Simulation summary

Task: estimate the transition-state theory on rev-vdW-DF2//r2SCAN+rVV10 (no better than guessing on published processes) result for the initial uptake of HfI4 with no inhibitor on clean ruthenium (0001) versus OH-terminated amorphous HfO2 (6.7 OH/nm²) (precursor at 10 Pa) (remark: this method missed its lab check on sticking probabilities; first steps on ideal surfaces, not a film's selectivity; one patch of a glass that a learned potential made; this approach missed its lab check on selectivity; uptake on HfO2 may be too high; uptake on Ru(0001) may be too high).
Answer: decadic logarithm of the uptake rate ratio r(Ru(0001))/r(HfO2) at 150 °C 0.0, decadic logarithm of the uptake rate ratio r(Ru(0001))/r(HfO2) at 250 °C 0.0 and decadic logarithm of the uptake rate ratio r(Ru(0001))/r(HfO2) at 350 °C 0.0